cubic W (Im-3m, no. 229), pulled along [111] under a steady isostatic pressure of 4 GPa, otherwise free to deform, stress and strain zeroed after pressurization by r2SCAN -> length of the most stretched W–W bond at 27.5% tensile strain 3.483 Å, length of the most stretched W–W bond at 30% tensile strain 3.551 Å